Calculated properties

- ZnAl2S4 [No. 121]: DFT-r2SCAN (remark: signs depend on the cell's orientation) piezoelectric stress coefficient e14 -0.13 C m⁻², piezoelectric stress coefficient e36 -0.18 C m⁻²
- MgZnSi2As4 [No. 82]: DFT-r2SCAN (remark: signs depend on the cell's orientation) piezoelectric stress coefficient e14 0.04 C m⁻², piezoelectric stress coefficient e15 0.05 C m⁻², piezoelectric stress coefficient e31 0.04 C m⁻², piezoelectric stress coefficient e36 -0.03 C m⁻²
- RuSbO4 [I41md]: r2SCAN and HSE06 (remark: signs depend on the cell's orientation) piezoelectric stress coefficient e15 -0.12 C m⁻², piezoelectric stress coefficient e31 -0.09 C m⁻², piezoelectric stress coefficient e33 0.11 C m⁻²
- CdZnGe2P4 [No. 82]: DFT-r2SCAN (remark: signs depend on the cell's orientation) piezoelectric stress coefficient e14 0.03 C m⁻², piezoelectric stress coefficient e15 0.00 C m⁻², piezoelectric stress coefficient e31 -0.01 C m⁻², piezoelectric stress coefficient e36 -0.09 C m⁻²
- CoIn2SnO6 [No. 146]: r2SCAN+U and HSE06 (remark: signs depend on the cell's orientation) piezoelectric stress coefficient e11 0.00 C m⁻², piezoelectric stress coefficient e14 0.13 C m⁻², piezoelectric stress coefficient e15 -0.01 C m⁻², piezoelectric stress coefficient e22 0.09 C m⁻², piezoelectric stress coefficient e31 -0.36 C m⁻², piezoelectric stress coefficient e33 -0.94 C m⁻²
- Mg5MnSb4 [No. 156]: r2SCAN+rVV10 and PBEsol+U (remark: signs depend on the cell's orientation) piezoelectric stress coefficient e15 0.05 C m⁻², piezoelectric stress coefficient e22 -0.11 C m⁻², piezoelectric stress coefficient e31 0.12 C m⁻², piezoelectric stress coefficient e33 -0.14 C m⁻²
- MnMoTeO6 [No. 18]: r2SCAN+U+rVV10 and HSE06 (remark: signs depend on the cell's orientation) piezoelectric stress coefficient e14 -0.14 C m⁻², piezoelectric stress coefficient e25 -0.36 C m⁻², piezoelectric stress coefficient e36 -0.10 C m⁻²
- Sr14Sn3As12 [R3]: r2SCAN+rVV10 and r2SCAN (remark: signs depend on the cell's orientation) piezoelectric stress coefficient e11 0.04 C m⁻², piezoelectric stress coefficient e14 -0.01 C m⁻², piezoelectric stress coefficient e15 -0.11 C m⁻², piezoelectric stress coefficient e22 0.14 C m⁻², piezoelectric stress coefficient e31 -0.02 C m⁻², piezoelectric stress coefficient e33 -0.52 C m⁻²
- Ga2TeS2 [No. 109]: r2SCAN+rVV10 and r2SCAN (remark: signs depend on the cell's orientation) piezoelectric stress coefficient e15 -0.02 C m⁻², piezoelectric stress coefficient e31 -0.10 C m⁻², piezoelectric stress coefficient e33 0.10 C m⁻²
- Lu2Ge2O7 [P41212]: DFT-r2SCAN (remark: signs depend on the cell's orientation) piezoelectric stress coefficient e14 -0.11 C m⁻²
- V6O5F19 [No. 8]: r2SCAN+U+rVV10 and HSE06 (remark: signs depend on the cell's orientation) piezoelectric stress coefficient e31 1.65 C m⁻², piezoelectric stress coefficient e32 0.03 C m⁻², piezoelectric stress coefficient e33 1.40 C m⁻², piezoelectric stress coefficient e35 0.61 C m⁻²
- Cu3VTe3S [R3m]: DFT-r2SCAN (remark: signs depend on the cell's orientation) piezoelectric stress coefficient e15 0.12 C m⁻², piezoelectric stress coefficient e22 0.06 C m⁻², piezoelectric stress coefficient e31 0.06 C m⁻², piezoelectric stress coefficient e33 -0.21 C m⁻²
- TiO(IO3)2 [Cmc21]: r2SCAN+rVV10 and r2SCAN (remark: signs depend on the cell's orientation) piezoelectric stress coefficient e15 0.13 C m⁻², piezoelectric stress coefficient e24 0.05 C m⁻², piezoelectric stress coefficient e31 0.25 C m⁻², piezoelectric stress coefficient e32 0.18 C m⁻², piezoelectric stress coefficient e33 2.16 C m⁻²
- ordered In0.25Al0.75N [No. 8]: DFT-r2SCAN (remark: signs depend on the cell's orientation) piezoelectric stress coefficient e31 0.68 C m⁻², piezoelectric stress coefficient e32 -0.42 C m⁻², piezoelectric stress coefficient e33 -0.08 C m⁻², piezoelectric stress coefficient e35 0.03 C m⁻²
- Ca2Ga2O5 [No. 46]: DFT-r2SCAN (remark: signs depend on the cell's orientation) piezoelectric stress coefficient e15 -0.34 C m⁻², piezoelectric stress coefficient e24 -0.02 C m⁻², piezoelectric stress coefficient e31 -0.68 C m⁻², piezoelectric stress coefficient e32 -0.32 C m⁻², piezoelectric stress coefficient e33 0.91 C m⁻²
- Ba2MgAs2 [No. 36]: r2SCAN+rVV10 and r2SCAN (remark: signs depend on the cell's orientation) piezoelectric stress coefficient e15 -0.04 C m⁻², piezoelectric stress coefficient e24 -0.35 C m⁻², piezoelectric stress coefficient e31 0.03 C m⁻², piezoelectric stress coefficient e32 -0.33 C m⁻², piezoelectric stress coefficient e33 0.40 C m⁻²
- RhSi2O(PO4)3 [No. 150]: DFT-r2SCAN (remark: signs depend on the cell's orientation) piezoelectric stress coefficient e11 0.02 C m⁻², piezoelectric stress coefficient e14 0.02 C m⁻²
- Ba3Fe2Ge4O14 [No. 5]: r2SCAN+U and HSE06 (remark: signs depend on the cell's orientation) piezoelectric stress coefficient e14 -0.03 C m⁻², piezoelectric stress coefficient e16 -0.22 C m⁻², piezoelectric stress coefficient e21 -0.45 C m⁻², piezoelectric stress coefficient e22 1.10 C m⁻², piezoelectric stress coefficient e23 -0.15 C m⁻², piezoelectric stress coefficient e25 0.35 C m⁻²
- MnHf(SO4)3 [R3c]: r2SCAN+U and HSE06 (remark: signs depend on the cell's orientation) piezoelectric stress coefficient e15 0.07 C m⁻², piezoelectric stress coefficient e22 0.11 C m⁻², piezoelectric stress coefficient e31 -0.06 C m⁻², piezoelectric stress coefficient e33 -0.07 C m⁻²
- wurtzite BeSe [P63mc]: DFT-r2SCAN (remark: signs depend on the cell's orientation) piezoelectric stress coefficient e15 0.10 C m⁻², piezoelectric stress coefficient e31 0.12 C m⁻², piezoelectric stress coefficient e33 -0.36 C m⁻²
- BaSrZn2F8 [No. 82]: DFT-r2SCAN (remark: signs depend on the cell's orientation) piezoelectric stress coefficient e14 -0.24 C m⁻², piezoelectric stress coefficient e15 -0.23 C m⁻², piezoelectric stress coefficient e31 -0.02 C m⁻², piezoelectric stress coefficient e36 0.04 C m⁻²
- Be2(BO3)(OH)·H2O [No. 1]: r2SCAN+rVV10 and r2SCAN (remark: signs depend on the cell's orientation) piezoelectric stress coefficient e11 0.09 C m⁻², piezoelectric stress coefficient e12 -0.12 C m⁻², piezoelectric stress coefficient e13 -0.06 C m⁻², piezoelectric stress coefficient e14 0.02 C m⁻², piezoelectric stress coefficient e15 0.41 C m⁻², piezoelectric stress coefficient e16 0.25 C m⁻²
- V4SiSe4S4 [No. 216]: r2SCAN+U and PBEsol+U (remark: signs depend on the cell's orientation) piezoelectric stress coefficient e34 -0.07 C m⁻², piezoelectric stress coefficient e36 0.12 C m⁻²
- Ba3SrMo4O16 [No. 1]: DFT-r2SCAN (remark: signs depend on the cell's orientation) piezoelectric stress coefficient e11 0.00 C m⁻², piezoelectric stress coefficient e12 0.03 C m⁻², piezoelectric stress coefficient e13 -0.05 C m⁻², piezoelectric stress coefficient e14 -0.04 C m⁻², piezoelectric stress coefficient e15 0.02 C m⁻², piezoelectric stress coefficient e16 0.05 C m⁻²
- LaYO2(O2) [No. 8]: DFT-r2SCAN (remark: signs depend on the cell's orientation) piezoelectric stress coefficient e11 -0.35 C m⁻², piezoelectric stress coefficient e12 0.15 C m⁻², piezoelectric stress coefficient e13 -0.10 C m⁻², piezoelectric stress coefficient e15 -0.11 C m⁻², piezoelectric stress coefficient e24 -0.11 C m⁻², piezoelectric stress coefficient e26 -0.06 C m⁻²
- KZnBe3F9 [P-6c2]: DFT-r2SCAN (remark: signs depend on the cell's orientation) piezoelectric stress coefficient e22 0.06 C m⁻²
- BiSnBS4 [No. 4]: r2SCAN+rVV10 and r2SCAN (remark: signs depend on the cell's orientation) piezoelectric stress coefficient e14 0.01 C m⁻², piezoelectric stress coefficient e16 -0.08 C m⁻², piezoelectric stress coefficient e21 -0.42 C m⁻², piezoelectric stress coefficient e22 0.24 C m⁻², piezoelectric stress coefficient e23 -0.05 C m⁻², piezoelectric stress coefficient e25 0.38 C m⁻²
- Li2BaSiO4 [P63cm]: DFT-r2SCAN (remark: signs depend on the cell's orientation) piezoelectric stress coefficient e15 0.09 C m⁻², piezoelectric stress coefficient e31 0.31 C m⁻², piezoelectric stress coefficient e33 -0.74 C m⁻²
- YBi(AsO4)2 [No. 119]: DFT-r2SCAN (remark: signs depend on the cell's orientation) piezoelectric stress coefficient e15 0.39 C m⁻², piezoelectric stress coefficient e31 0.50 C m⁻²
- Fe3(SO4)2(OH)5·2H2O [No. 1]: r2SCAN+U+rVV10 and HSE06 (remark: signs depend on the cell's orientation) piezoelectric stress coefficient e11 -0.11 C m⁻², piezoelectric stress coefficient e12 0.12 C m⁻², piezoelectric stress coefficient e13 0.22 C m⁻², piezoelectric stress coefficient e14 -0.04 C m⁻², piezoelectric stress coefficient e15 0.26 C m⁻², piezoelectric stress coefficient e16 0.04 C m⁻²
- Ba2WO3F4 [Cc]: DFT-r2SCAN (remark: signs depend on the cell's orientation) piezoelectric stress coefficient e11 0.14 C m⁻², piezoelectric stress coefficient e12 0.16 C m⁻², piezoelectric stress coefficient e13 -0.34 C m⁻², piezoelectric stress coefficient e15 0.26 C m⁻², piezoelectric stress coefficient e24 0.01 C m⁻², piezoelectric stress coefficient e26 -0.07 C m⁻²
- C4H5LiO6 [No. 4]: r2SCAN+rVV10 and r2SCAN (remark: signs depend on the cell's orientation) piezoelectric stress coefficient e34 0.01 C m⁻², piezoelectric stress coefficient e36 0.10 C m⁻²